DFT results

compound  symmetry  case  method  remark  surface energy [J m⁻²]
Sr$_{2}$RhZn  R3m, No. 160  (11$\bar{2}$0) surface plane, 6.5 Å thick film  r2SCAN  -  0.72
Cs4PtO4  C2/m  (010) surface, 9.9 Å film  MACE-MPA-0 (machine-learned potential)  -  0.41
RuNi$_{3}$Cu$_{2}$  P3m1, No. 156  (11$\bar{2}$0) surface plane, 6.3 Å thick film  HISS  doubtful: it includes the strain energy of another functional's geometry  1.56
ScPdIn$_{2}$  Cmcm, No. 63  (001) surface plane, 3.6 Å thick film  MACE-MPA-0 (machine-learned potential)  -  1.05
gamma′-TiCo$_{3}$  -  (311) surface plane, 6.4 Å thick film  r²SCAN+rVV10  doubtful: it includes the strain energy of another functional's geometry  2.89
BaWO4  P21/m  (001) surface, 7.3 Å film  PET-OMAD-S (machine-learned potential)  -  0.30
Ba$_{2}$LaRh  P4/nmm, No. 129  (100) surface plane, 12.3 Å thick film  r²SCAN+rVV10  -  0.68
InGa$_{2}$Al$_{2}$N$_{5}$  I4mm, No. 107  (110) surface plane, 4.3 Å thick film  HSE06  -  0.95
Ga3B2NP4  R3m  (11-20) surface, 3.4 Å film  WC  doubtful: it includes the strain energy of another functional's geometry  0.68
L12 Ni$_{3}$Ge  -  (311) surface plane, 4.3 Å thick film  r2SCAN  -  2.04
Au3Ag5  I-4m2  (100) surface, 4.1 Å film  PBEsol  -  1.19
Pd$_{2}$Cu$_{2}$Sn  C2/m, No. 12  (010) surface plane, 8.0 Å thick film  optB88-vdW  doubtful: it includes the strain energy of another functional's geometry  1.21
Sc$_{2}$ZrGa$_{2}$  P4/mbm, No. 127  (101) surface plane, 12.3 Å thick film  HSE06  doubtful: it includes the strain energy of another functional's geometry  1.47
Mg$_{2}$In$_{7}$  P$\bar{3}$1m, No. 162  (10$\bar{1}$0) surface plane, 10.3 Å thick film  PET-OMat-S (machine-learned potential)  -  0.43
Hf$_{2}$TiMoN$_{2}$  Amm2, No. 38  (010) surface plane, 3.7 Å thick film  HISS  doubtful: it includes the strain energy of another functional's geometry  2.86
V$_{4}$WIr$_{5}$  P4/mmm, No. 123  (110) surface plane, 5.8 Å thick film  r2SCAN  -  3.35